Calculated properties

Formula, Space group, Case, Theory, Remark, Result
cubic BN (boron nitride), F4̄3m, "tantalum replacing boron, neutral defect with 2 unpaired electrons", PBEsol, -, distance from Ta to N (the 4 nearest N) 1.90 Å
β-silicon nitride, P6₃/m, "tantalum replacing silicon, charge state +1", PBEsol, its small supercell probably lowers the symmetry, distance from Ta to N (the 3 nearest N) 1.91 Å; stretching force constant between Ta and N (the 3 nearest N) 23.7 eV/Å²; distance from Ta to N (the 4th nearest N) 1.93 Å; stretching force constant between Ta and N (the 4th nearest N) 21.5 eV/Å²